DFT results

Crystal & Symmetry & System & Functional & Result & observed \\
\hline
CaSr$_2$O$_3$ & P$\bar{3}$m1 & +1.2% biaxial strain parallel to (0001) & revPBE+D3 & lowest optical phonon at the zone centre (negative if imaginary) 99.45 cm⁻¹ & - \\
NaLaTi2S6 & P4/mmm & - & MACE-MPA-0 (machine-learned potential) & lowest optical phonon at the zone centre (negative if imaginary) -106.5 cm⁻¹ & - \\
ordered Sn$_{0.25}$Si$_{0.75}$ & Pm & in the GeSi$_3$ lattice & SevenNet-l3i5 (machine-learned potential) & lowest optical phonon at the zone centre (negative if imaginary) 45.06 cm⁻¹ & - \\
AlSb & Cmcm & +1.5% [010] uniaxial strain & GGA-PBEsol & lowest optical phonon at the zone centre (negative if imaginary) 65.12 cm⁻¹ & - \\
ordered GaP$_{0.5}$As$_{0.25}$Sb$_{0.25}$ & R3m & - & GGA-PBE & lowest optical phonon at the zone centre (negative if imaginary) 42.50 cm⁻¹ & - \\
Al$_2$PtIr & P4/mmm & +1% biaxial strain parallel to (001) & SevenNet-0 (machine-learned potential) & lowest optical phonon at the zone centre (negative if imaginary) 14.27 cm⁻¹ & - \\
HfZrGe2O8 & Amm2 & - & MACE-MPA-0 (machine-learned potential) & lowest optical phonon at the zone centre (negative if imaginary) -79.06 cm⁻¹ & - \\
L10 NiCu & P4/mmm & +1% [100] uniaxial strain & PET-MAD-S 1.6 (machine-learned potential) & lowest optical phonon at the zone centre (negative if imaginary) 212.6 cm⁻¹ & - \\
TaVSe5 & Pm & - & GGA-PBEsol & lowest optical phonon at the zone centre (negative if imaginary) 24.74 cm⁻¹ & - \\
anti-CdI2-type Ta$_2$C & - & -2% biaxial strain parallel to (0001) & GGA-PBEsol & lowest optical phonon at the zone centre (negative if imaginary) 133.1 cm⁻¹ & - \\
AlN & F$\bar{4}$3m & +2% biaxial strain parallel to (111) & r²SCAN & lowest optical phonon at the zone centre (negative if imaginary) 624.1 cm⁻¹ & - \\
ordered Ba$_{0.5}$Sr$_{0.5}$Sn$_{0.75}$Si$_{1.25}$ & Cm & - & MACE-MPA-0 (machine-learned potential) & lowest optical phonon at the zone centre (negative if imaginary) 34.90 cm⁻¹ & - \\
Zn$_2$CdSe$_3$ & P3m1 & +1% [11$\bar{2}$0] uniaxial strain & GGA-PBE & lowest optical phonon at the zone centre (negative if imaginary) 25.67 cm⁻¹ & - \\
wurtzite AlAs & P63mc & on the lattice of GaAs & GGA-PBEsol & lowest optical phonon at the zone centre (negative if imaginary) 67.28 cm⁻¹ & - \\
NiPtFe$_2$ & Pmmm & - & EAM (force field) & lowest optical phonon at the zone centre (negative if imaginary) 92.75 cm⁻¹ & - \\
Sr2HfSnO6 & I4/m & - & GGA-PBEsol & lowest optical phonon at the zone centre (negative if imaginary) -77.98 cm⁻¹ & - \\
Cu5S3Se2 & R3m & - & MACE-MPA-0 (machine-learned potential) & lowest optical phonon at the zone centre (negative if imaginary) 34.39 cm⁻¹ & - \\
ZnSiN$_2$ & P3m1 & under 1.5 GPa & GGA-PBE & lowest optical phonon at the zone centre (negative if imaginary) 163.2 cm⁻¹ & - \\
NiZrHf$_2$Si$_4$ & Pm & - & MACE-MPA-0 (machine-learned potential) & lowest optical phonon at the zone centre (negative if imaginary) 85.89 cm⁻¹ & - \\
ordered InAs$_{0.75}$P$_{0.25}$ & P$\bar{4}$3m & - & PET-OMat-S+D3(BJ) (machine-learned potential) & lowest optical phonon at the zone centre (negative if imaginary) 48.26 cm⁻¹ & - \\
ordered Hg$_{0.5}$Zn$_{0.5}$Te & R3m & +1.2% biaxial strain parallel to (0001) & GGA-PBE & lowest optical phonon at the zone centre (negative if imaginary) 43.17 cm⁻¹ & - \\
rock-salt SrS & Fm$\bar{3}$m & ε = +3% along [001], all other strain components zero & PET-MAD-S 1.6 (machine-learned potential) & lowest optical phonon at the zone centre (negative if imaginary) 148.4 cm⁻¹ & - \\
Co2NiAl6 & P-3m1 & - & LDA & lowest optical phonon at the zone centre (negative if imaginary) 102.3 cm⁻¹ & - \\
zinc-blende BP & F$\bar{4}$3m & +0.8% biaxial strain parallel to (001) & GGA-PBE & lowest optical phonon at the zone centre (negative if imaginary) 788.7 cm⁻¹; mean electronic relative permittivity 9.201 & unstrained BP (zincblende, F-43m): electronic permittivity = 8.6 \\